{"compound": "amorphous indium gallium oxide with an atomic In:Ga ratio of 2:1", "system": "Ga atom (bonded to 4 O; 3.63 Å from the defect) at an O vacancy (charge 0; the missing O was bonded to 2 In and 2 Ga; nearest metals In at 1.7 Å, Ga at 1.7 Å, In at 2.1 Å, Ga at 2.9 Å and Ga at 3.6 Å)", "method": "HSE06 on r2SCAN geometries", "remark": "such values missed their lab check; a learned potential made the glass; includes a lasting rearrangement of the glass", "NQCC C_Q for Ga-71 [MHz]": 16.4}
{"compound": "amorphous indium gallium oxide with an atomic In:Ga ratio of 1:2", "system": "Ga atom (bonded to 5 O; 2.31 Å from the defect) at interstitial H (charge -1; as a hydroxyl; nearest metals Ga at 2.3 Å, Ga at 2.5 Å, Ga at 2.5 Å, Ga at 2.6 Å and In at 3.0 Å)", "method": "r²SCAN", "remark": "such values missed their lab check; a learned potential made the glass; metals trap two of the electrons, and in HSE06 such forms are almost never as stable as charge +1; includes a lasting rearrangement of the glass", "NQCC C_Q for Ga-71 [MHz]": 16.1, "asymmetry ηQ of the quadrupole coupling tensor": 0.83}
{"compound": "amorphous Ga2O3", "system": "Ga atom (bonded to 4 O; 3.41 Å from the defect) at an O vacancy (charge +2; the missing O was bonded to 3 Ga; nearest metals Ga at 2.0 Å, Ga at 2.2 Å, Ga at 2.6 Å, Ga at 3.1 Å and Ga at 3.4 Å)", "method": "LAK on r2SCAN geometries", "remark": "such values missed their lab check; a learned potential made the glass", "NQCC C_Q for Ga-71 [MHz]": 18.6}
{"compound": "amorphous gallium zinc oxide with an atomic Ga:Zn ratio of 1:2", "system": "Ga atom (bonded to 4 O at 1.80 to 1.90 Å) (the higher in coupling of 2 such), pristine, quenched model 5", "method": "r2SCAN with semicore states", "remark": "such values missed their lab check; a learned potential made the glass", "NQCC C_Q for Ga-71 [MHz]": -11.7}
{"compound": "amorphous InGaZnO_x (In/Ga/Zn molar ratio 2/3/1)", "system": "Ga atom (bonded to 4 O; 2.55 Å from the defect) at interstitial H (charge -1; as a hydroxyl; nearest metals Zn at 2.3 Å, Zn at 2.4 Å, Ga at 2.5 Å, Ga at 2.6 Å and Zn at 2.7 Å)", "method": "r²SCAN", "remark": "such values missed their lab check; a learned potential made the glass; metals trap two of the electrons, and in HSE06 such forms are almost never as stable as charge +1; the sign means little, as η is near 1", "NQCC C_Q for Ga-71 [MHz]": 21.3, "asymmetry ηQ of the quadrupole coupling tensor": 0.93}
{"compound": "amorphous Ga-Zn oxide (Ga:Zn = 5:1)", "system": "Ga atom (bonded to 5 O; 3.44 Å from the defect) at interstitial H (charge +1; as a hydroxyl; nearest metals Ga at 2.5 Å, Ga at 2.6 Å, Ga at 3.1 Å, Ga at 3.4 Å and Ga at 3.5 Å)", "method": "r²SCAN", "remark": "such values missed their lab check; a learned potential made the glass", "NQCC C_Q for Ga-71 [MHz]": 6.9, "asymmetry ηQ of the quadrupole coupling tensor": 0.27}
{"compound": "amorphous InGaZnO_x (In/Ga/Zn molar ratio 3/2/1)", "system": "Ga atom (bonded to 5 O; 2.64 Å from the defect) at an O vacancy holding one H (charge +1; as H on metal; the missing O was bonded to 1 In, 2 Ga and 1 Zn; nearest metals Ga at 1.8 Å, In at 2.0 Å, Ga at 2.6 Å, Zn at 3.1 Å and Ga at 3.2 Å)", "method": "LAK on r2SCAN geometries", "remark": "such values missed their lab check; a learned potential made the glass", "NQCC C_Q for Ga-71 [MHz]": 23.5}
{"compound": "amorphous Ga-Zn oxide (Ga:Zn = 2:1)", "system": "Ga atom (bonded to 4 O; 3.80 Å from the defect) at an O vacancy holding one H (charge +1; as H on metal; the missing O was bonded to 2 Ga and 1 Zn; nearest metals Ga at 1.9 Å, Zn at 2.0 Å, Ga at 2.5 Å, Ga at 2.5 Å and Zn at 3.5 Å)", "method": "LAK on r2SCAN geometries", "remark": "such values missed their lab check; a learned potential made the glass; includes a lasting rearrangement of the glass", "NQCC C_Q for Ga-71 [MHz]": 19.5}
{"compound": "amorphous indium gallium oxide with an atomic In:Ga ratio of 1:1", "system": "Ga atom (bonded to 5 O; 3.01 Å from the defect) at an O vacancy holding two H (charge 0; as two H on metals; the missing O was bonded to 2 In and 1 Ga; nearest metals Ga at 1.7 Å, In at 2.2 Å, In at 2.2 Å, In at 3.6 Å and Ga at 3.7 Å)", "method": "LAK on r2SCAN geometries", "remark": "such values missed their lab check; a learned potential made the glass", "NQCC C_Q for Ga-71 [MHz]": 9.3}
{"compound": "amorphous InGaZnO_x (In/Ga/Zn molar ratio 1/4/1)", "system": "Ga atom (bonded to 4 O; 3.10 Å from the defect) at interstitial H (charge +1; as a hydroxyl; nearest metals Ga at 2.3 Å, Ga at 2.4 Å, Zn at 2.5 Å, Zn at 2.6 Å and Ga at 3.1 Å)", "method": "r²SCAN", "remark": "such values missed their lab check; a learned potential made the glass", "NQCC C_Q for Ga-71 [MHz]": -18.5, "asymmetry ηQ of the quadrupole coupling tensor": 0.77}
{"compound": "amorphous InGaZnO_x (In/Ga/Zn molar ratio 1/3/6)", "system": "Ga atom (bonded to 4 O; 2.71 Å from the defect) at interstitial H (charge +1; as a hydroxyl; nearest metals Zn at 2.3 Å, Zn at 2.4 Å, Ga at 2.5 Å, Zn at 2.6 Å and Ga at 2.7 Å)", "method": "HSE06 on r2SCAN geometries", "remark": "such values missed their lab check; a learned potential made the glass", "NQCC C_Q for Ga-71 [MHz]": -9.1}
{"compound": "amorphous InGaZnO_x (In/Ga/Zn molar ratio 1/3/2)", "system": "Ga atom (bonded to 5 O; to 4 O without the defect; 2.73 Å from the defect) at interstitial H (charge -1; as a hydroxyl; nearest metals Zn at 2.7 Å, Ga at 2.7 Å, Ga at 2.9 Å, In at 2.9 Å and Ga at 3.2 Å)", "method": "LAK on r2SCAN geometries", "remark": "such values missed their lab check; a learned potential made the glass; metals trap two of the electrons, and in HSE06 such forms are almost never as stable as charge +1", "NQCC C_Q for Ga-71 [MHz]": -10.1}
{"compound": "amorphous indium gallium oxide with an atomic In:Ga ratio of 1:5", "system": "Ga atom (bonded to 4 O; 3.19 Å from the defect) at interstitial H (charge +1; as a hydroxyl; nearest metals Ga at 2.5 Å, Ga at 2.6 Å, In at 2.7 Å, Ga at 3.2 Å and Ga at 3.4 Å)", "method": "HSE06 on r2SCAN geometries", "remark": "such values missed their lab check; a learned potential made the glass; includes a lasting rearrangement of the glass", "NQCC C_Q for Ga-71 [MHz]": -13.8}
{"compound": "amorphous In-Ga-Zn oxide (In:Ga:Zn = 1:2:1)", "system": "Ga atom (bonded to 4 O; 3.64 Å from the defect) at an O vacancy holding two H (charge +2; as one H on metal and a hydroxyl; the missing O was bonded to 2 Ga and 1 Zn; nearest metals Ga at 1.6 Å, Zn at 2.7 Å, Ga at 2.8 Å, Ga at 2.8 Å and Ga at 3.1 Å)", "method": "LAK on r2SCAN geometries", "remark": "such values missed their lab check; a learned potential made the glass; the sign means little, as η is near 1", "NQCC C_Q for Ga-71 [MHz]": -18.7}
{"compound": "amorphous gallium zinc oxide with an atomic Ga:Zn ratio of 1:5", "system": "Ga atom (bonded to 4 O; 3.08 Å from the defect) at an O vacancy (charge +2; the missing O was bonded to 1 Ga and 3 Zn; nearest metals Zn at 2.2 Å, Zn at 2.4 Å, Zn at 2.8 Å, Ga at 2.9 Å and Ga at 3.1 Å)", "method": "HSE06 on r2SCAN geometries", "remark": "such values missed their lab check; a learned potential made the glass; includes a lasting rearrangement of the glass", "NQCC C_Q for Ga-71 [MHz]": 23.2}
{"compound": "amorphous InGaZnO_x (In/Ga/Zn molar ratio 3/1/1)", "system": "Ga atom (bonded to 6 O at 1.90 to 2.17 Å), pristine, quenched model 5", "method": "r2SCAN with semicore states", "remark": "such values missed their lab check; a learned potential made the glass", "NQCC C_Q for Ga-71 [MHz]": 8.1}